Q: What does DFT-PBEsol give for Mn2Co5Si (space group Pbam) (remark: doubtful: it relaxed to a cell whose proportions differ from the given one's by over 8%)?
A: The formation energy is -0.20 eV/atom.

Task: estimate the DFT-PBEsol result for ordered SnZnSe₀.₅Te₁.₅ (space group Cm).
Answer: density 6.508 g/cm³, mean distance to the nearest neighbour 2.734 Å, lattice constant a 13.80 Å, lattice constant b 4.086 Å, lattice constant c 7.542 Å and β of the conventional cell 95.36 °